DFT results

r²SCAN run on In7Te (space group Fm-3m, No. 225) finished: electronic density of states near the Fermi level (within about 0.4 eV) = 0.426 states/eV per atom
r2SCAN+D3(BJ)-ATM run on Cu3Al (space group Pmmn), Na substituting for Al, 12.5% Na finished: electronic density of states near the Fermi level (within about 0.4 eV) = 0.289 states/eV per atom
AM05 run on Ba2Mg3Al (space group R-3m), neutral Mg-on-Ba antisite, 24-atom cell finished: electronic density of states near the Fermi level (within about 0.4 eV) = 0.746 states/eV per atom
r²SCAN run on Y4PtZn2Al (space group R-3m), Ga substituting for Zn, 1 in 8 finished: electronic density of states near the Fermi level (within about 0.4 eV) = 0.508 states/eV per atom
r2SCAN+rVV10 run on Mg14ZrAl (space group Amm2, No. 38), silver incorporated on the magnesium sublattice (Ag_Mg) (site 5 of 7), 1/28 substitution finished: electronic density of states near the Fermi level (within about 0.4 eV) = 0.419 states/eV per atom
r2SCAN+SOC run on HfTiGe (space group P31m, No. 157), molybdenum incorporated on the hafnium sublattice (Mo_Hf), 1/9 substitution finished: electronic density of states near the Fermi level (within about 0.4 eV) = 0.484 states/eV per atom
r²SCAN run on Mg9Si5 (space group P63/m), Bi substituting for Si (site 3 of 3), 1 in 10 finished: electronic density of states near the Fermi level (within about 0.4 eV) = 0.213 states/eV per atom
HSE06 run on ScGe3 (space group Cmcm, No. 63), neutral germanium antisite on the scandium site (Ge_Sc), 32-site supercell finished: electronic density of states near the Fermi level (within about 0.4 eV) = 0.301 states/eV per atom
PBEsol run on VCrFe2 (space group F-43m), Mo substituting for Cr, 1 in 8 finished: electronic density of states near the Fermi level (within about 0.4 eV) = 1.064 states/eV per atom, spin polarization near the Fermi level = 22.68 %, total spin moment ms of the cell = 23.99 μ_B, maximum site-projected spin moment = 1.844 μ_B
OFR2 run on Zr6MnSn2 (space group P-62m), neutral Zr-on-Sn antisite, 27-atom cell finished: electronic density of states near the Fermi level (within about 0.4 eV) = 1.090 states/eV per atom
r2SCAN-L run on Sr2Au5Al5 (space group Pmmm, No. 47), gallium incorporated on the aluminum sublattice (Ga_Al) (next to 3 Al and 5 Au), 1/10 substitution finished: electronic density of states near the Fermi level (within about 0.4 eV) = 0.372 states/eV per atom
MS0 run on La2CoCuC (space group P4/mmm, No. 123) finished: electronic density of states near the Fermi level (within about 0.4 eV) = 0.547 states/eV per atom
HSE06 run on Rh3S8 (space group R-3, No. 148) finished: electronic density of states near the Fermi level (within about 0.4 eV) = 0.261 states/eV per atom
SG4 run on 1T-TaS2, gallium incorporated on the tantalum sublattice (Ga_Ta), 1/9 substitution finished: electronic density of states near the Fermi level (within about 0.4 eV) = 0.410 states/eV per atom
vdW-DF3-opt2 run on HfTiNi8 (space group P4/m, No. 83) finished: electronic density of states near the Fermi level (within about 0.4 eV) = 1.175 states/eV per atom
mBEEF run on NpPd2Si2 (space group I4/mmm, No. 139), antimony incorporated on the silicon sublattice (Sb_Si), 1/10 substitution (remark: not the ground state) finished: electronic density of states near the Fermi level (within about 0.4 eV) = 1.010 states/eV per atom, spin polarization near the Fermi level = 44.96 %, total spin moment ms of the cell = 18.23 μ_B, maximum site-projected spin moment = 3.754 μ_B
LDA run on Sb8Te3 (space group R-3m) finished: electronic density of states near the Fermi level (within about 0.4 eV) = 0.180 states/eV per atom
r²SCAN run on Pd3NiSe4 (space group P4_2/m, No. 84), neutral vacant nickel site (Va_Ni), 32-site supercell (remark: doubtful: the average over energy may be far from the value at the Fermi level itself, and can even change the other way) finished: electronic density of states near the Fermi level (within about 0.4 eV) = 0.437 states/eV per atom
TM run on ScHf3Al8 (space group P3m1, No. 156) finished: electronic density of states near the Fermi level (within about 0.4 eV) = 0.411 states/eV per atom
r2SCAN+SOC run on Sc6As3SeS2 (space group C2/m, No. 12) finished: electronic density of states near the Fermi level (within about 0.4 eV) = 0.389 states/eV per atom
MS1 run on Rh3CoAl4 (space group P4/mmm, No. 123), lead incorporated on the aluminum sublattice (Pb_Al) (8-fold site), 1/16 substitution finished: electronic density of states near the Fermi level (within about 0.4 eV) = 0.291 states/eV per atom, spin polarization near the Fermi level = 28.20 %, maximum site-projected spin moment = 0.973 μ_B
HSE06 run on Sc5Sb4Se (space group Immm, No. 71), neutral antimony antisite on the scandium site (Sb_Sc) (site 2 of 3), 30-site supercell finished: electronic density of states near the Fermi level (within about 0.4 eV) = 0.219 states/eV per atom
AM05 run on Cr2GaC MAX phase (space group P6_3/mmc, No. 194), yttrium incorporated on the chromium sublattice (Y_Cr), 1/16 substitution (remark: doubtful) finished: electronic density of states near the Fermi level (within about 0.4 eV) = 0.837 states/eV per atom, spin polarization near the Fermi level = 14.86 %, total spin moment ms of the cell = 6.898 μ_B, maximum site-projected spin moment = 1.268 μ_B
PBEsol+D3 run on rock-salt InAs (space group Fm-3m) finished: electronic density of states near the Fermi level (within about 0.4 eV) = 0.565 states/eV per atom